DFT results

Crystal & Case & Method & Remark & Formation energy with Fermi level at valence band top (charge +2) [eV] & Formation energy with Fermi level at valence band top (charge -3) [eV] \\
\hline
2H-tungsten(IV) selenide & Ge substituting for W, in the growth that favours it most, with chemical potentials relative to the elements of -0.07 eV for Ge and -1.01 eV for W & r2SCAN+rVV10 with HSE06 band edges & the defect may not keep this charge in a larger cell; not checked against measurements & 3.72 & 6.92 \\